Calculated properties

Al2La with an amorphous structure, melt-quenched
functional: LDA on PBEsol geometries
remark: a learned potential made the glass
density of states at the Fermi level: 0.66 states/(eV atom)
energy above the Fd-3m crystal: 0.234 eV/atom

ZrSi2 in No. 63, freestanding [001]-oriented nanowire, 0.84 nm in diameter,, 12 atoms per repeat, as Zr4Si8
functional: RPBE on rescaled r2SCAN geometries
density of states at the Fermi level: 0.735 states/(eV atom)

Co in P63/mmc, free-standing 3.96 nm thick (0001) film, 20 atomic layers
functional: RPBE on rescaled PBEsol geometries
density of states at the Fermi level: 0.905 states/(eV atom)

Ru54W36C10 with an amorphous structure, melt-quenched
functional: DFT (PBEsol)
remark: a learned potential made the glass
density of states at the Fermi level: 0.76 states/(eV atom)

IrAl in No. 221, randomly distributed Ti_Al substitutional defects, 2.8 per 100 lattice sites, or 6% of the Al sites
functional: LDA on PBEsol geometries
density of states at the Fermi level: 0.30 states/(eV atom)

TiSi2 in No. 70, randomly distributed Ag_Ti substitutional defects, 2.9 per 100 lattice sites, or 9% of the Ti sites
functional: r2SCAN on PBEsol geometries
density of states at the Fermi level: 0.31 states/(eV atom)

Ru72Al18N10 with an amorphous structure, melt-quenched
functional: LDA on PBEsol geometries
remark: a learned potential made the glass
density of states at the Fermi level: 0.85 states/(eV atom)

NiSi in Pnma, randomly placed S atoms on Si sites, 6.2 per 100 lattice sites, or 12% of the Si sites
functional: r2SCAN on PBEsol geometries
density of states at the Fermi level: 0.33 states/(eV atom)

Ta in No. 229, randomly distributed Ag_Ta substitutional defects, 12.0 per 100 lattice sites
functional: r2SCAN on PBEsol geometries
density of states at the Fermi level: 0.93 states/(eV atom)

OsSi in No. 221, unsupported 2.97-nm-thick nanosheet with (111) faces, made, 35 atomic layers, both faces Si-terminated
functional: RPBE on rescaled r2SCAN geometries
density of states at the Fermi level: 0.187 states/(eV atom)

CoAl in No. 221, C atoms randomly occupying interstitial sites, 11.8 per 100 lattice sites, begun with parallel moments
functional: DFT (PBEsol)
remark: a cell changed shape, which a film might not allow; not fully relaxed
density of states at the Fermi level: 0.53 states/(eV atom)

ZrN in Fm-3m, free-standing 1.13 nm thick (110) film, 7 atomic layers
functional: PBEsol on rescaled r2SCAN geometries
density of states at the Fermi level: 0.449 states/(eV atom)

W in No. 229, unsupported 1.12-nm-thick nanosheet with (110) faces, made, 5 atomic layers, with 7 N atoms/nm² adsorbed in an ordered layer on the top face
functional: PBEsol on rescaled r2SCAN geometries
density of states at the Fermi level (per atom of the conductor): 0.604 states/(eV atom)

Ir in No. 225, randomly distributed W_Ir substitutional defects, 12.0 per 100 lattice sites
functional: DFT (PBEsol)
density of states at the Fermi level: 0.81 states/(eV atom)

NiAl in No. 221, randomly distributed Zr_Al substitutional defects, 2.8 per 100 lattice sites, or 6% of the Al sites
functional: LDA on PBEsol geometries
density of states at the Fermi level: 0.39 states/(eV atom)

Rh in No. 225, randomly distributed Ir_Rh substitutional defects, 25.0 per 100 lattice sites
functional: DFT (PBEsol)
density of states at the Fermi level: 1.1 states/(eV atom)

W2N in I41/amd, free-standing 0.21 nm thick (100) film, 1 atomic layer
functional: RPBE on rescaled r2SCAN geometries
density of states at the Fermi level: 0.945 states/(eV atom)

Ti in P63/mmc, free-standing 1.39 nm thick (0001) film, 6 atomic layers
functional: DFT (r2SCAN)
remark: magnetic here, unlike the bulk, perhaps spuriously; functionals differ widely on its moments
density of states at the Fermi level: 0.769 states/(eV atom)

Pd2Al3 in P-3m1, free-standing 1.25 nm diameter [0001] nanowire, 40 atoms per repeat, as Al24Pd16
functional: PBEsol + non-self-consistent spin-orbit coupling on rescaled r2SCAN geometries
density of states at the Fermi level: 0.369 states/(eV atom)

WSi2 in No. 139, unsupported 1.14-nm-thick nanosheet with (110) faces, made, 5 atomic layers, with 5.6 Cl atoms/nm² adsorbed in an ordered layer on the top face
functional: RPBE on rescaled r2SCAN geometries
density of states at the Fermi level (per atom of the conductor): 0.593 states/(eV atom)

Nb3Al in No. 223, freestanding [100]-oriented nanowire, 1.02 nm in diameter,, 24 atoms per repeat, as Al6Nb18
functional: RPBE on rescaled r2SCAN geometries
density of states at the Fermi level: 1.10 states/(eV atom)

Cu in No. 225, randomly distributed I_Cu substitutional defects, 2.9 per 100 lattice sites
functional: DFT (PBEsol)
density of states at the Fermi level: 0.30 states/(eV atom)

CoSi in No. 198, freestanding [111]-oriented nanowire, 1.32 nm in diameter,, 98 atoms per repeat, as Co49Si49
functional: RPBE on rescaled r2SCAN geometries
density of states at the Fermi level: 0.598 states/(eV atom)

Ni2Al3 in No. 164, randomly distributed C_Ni substitutional defects, 6.0 per 100 lattice sites, or 15% of the Ni sites
functional: DFT (PBEsol)
remark: many defects may have changed form on relaxing; a cell changed shape, which a film might not allow
density of states at the Fermi level: 0.30 states/(eV atom)